When H2 adsorbed on amorphous HfO2 with 6.7 OH per nm², carrying the product of Ru(dmbd)(CO)3 → Ru(dmbd)(CO)2* + CO (1.19 nm² cell) is calculated with rev-vdW-DF2//r2SCAN+rVV10 (remark: not checked against measurements; one patch of a glass that a learned potential made; the precursor's own reaction is doubtful), the molecular ΔE_ads (negative for binding) is -0.10 eV.

We ran transition-state theory on rev-vdW-DF2//r2SCAN+rVV10 on the reaction Ru(acac)(CO)2* + H2 → RuH(CO)2* + Hacac on amorphous SiO2 with 4.1 OH per nm², carrying the product of O-H* + Ru(acac)2(CO)2 → O-Ru(acac)(CO)2* + Hacac (1.45 nm² cell, gas at 10 Pa) (remark: not checked against measurements; one patch of a glass that a learned potential made; the precursor's own reaction is doubtful; the slab has a lower form) and found that its log₁₀ of the net reaction rate per surface site (s⁻¹) at 150 °C, side reactions ignored is -0.8, its log₁₀ of the net reaction rate per surface site (s⁻¹) at 250 °C, side reactions ignored is 0.0, its log₁₀ of the net reaction rate per surface site (s⁻¹) at 350 °C, side reactions ignored is 0.3 and its log₁₀ of the net reaction rate per surface site (s⁻¹) at 450 °C, side reactions ignored is 0.5.